[HSE06] SrN2 (I4/mmm): electron effective mass m* = 0.43 mₑ
[r2SCAN] CuGeO₃ (#14): electron effective mass m* = 9.40 mₑ
[r²SCAN+rVV10] Fr₂CuScCl₆ (#225): electron effective mass m* = 8.30 mₑ
[r²SCAN+rVV10] SrSnBr₄ (#10): electron effective mass m* = 0.79 mₑ
[r²SCAN+rVV10] C8H6N6O5 (P-1): electron effective mass m* = 5.30 mₑ
[r2SCAN] Ba2Ca(BO3)2 (C2/m): electron effective mass m* = 0.83 mₑ
[r²SCAN+rVV10] Hg₃BeTe₄ (#121): electron effective mass m* = 0.05 mₑ
[r²SCAN+rVV10] RbBiCu2Cl6 (R-3): electron effective mass m* = 0.85 mₑ
[r2SCAN] Ag₂Cu₃F₈ (#12): electron effective mass m* = 12.00 mₑ
[r²SCAN+rVV10] CsErS₂ (#194): electron effective mass m* = 0.48 mₑ
[r²SCAN+rVV10] Tl₂GeO₃ (#36): electron effective mass m* = 0.35 mₑ
[r2SCAN] La₂HgOsO₈ (#12): electron effective mass m* = 1.40 mₑ
[r2SCAN] Bi₂(SeO₄)(TeO₃)₂ (#15): electron effective mass m* = 1.80 mₑ
[r2SCAN] Cs₂KIrF₆ (#225): electron effective mass m* = 2.70 mₑ
[r²SCAN+rVV10] Rb₅Nb₂S₄Br₉ (#71): electron effective mass m* = 5.00 mₑ
[r2SCAN] K2BaCd2O4 (C2/m): electron effective mass m* = 0.50 mₑ
[r2SCAN] Ag(OH)F (P212121): electron effective mass m* = 0.78 mₑ
[r²SCAN+rVV10] Tl₆MgI₂Br₆ (#225): electron effective mass m* = 0.65 mₑ
[r2SCAN] Li₄Tb₃ErS₈ (#166): electron effective mass m* = 0.53 mₑ
[r²SCAN+rVV10] PuICl6 (C2/m): electron effective mass m* = 32.00 mₑ
[r²SCAN+U] ZnMnSnO4 (Imma): electron effective mass m* = 0.28 mₑ
[r²SCAN+rVV10] C₁₂H₁₉NO₂ (#9): electron effective mass m* = 6.00 mₑ
[r²SCAN+rVV10] CdGa₄Sb₄S (#160): electron effective mass m* = 0.07 mₑ
[r²SCAN+rVV10] Tl₅Br₄F (#139): electron effective mass m* = 1.40 mₑ